Computed values

compound & space group & theory & resistivity–mean free path product along the worst axis [×10⁻¹⁶ Ω m²] \\
\hline
BiRhSr$_{2}$N & P4/mmm, #123 & r2SCAN+rVV10 & 32.4 \\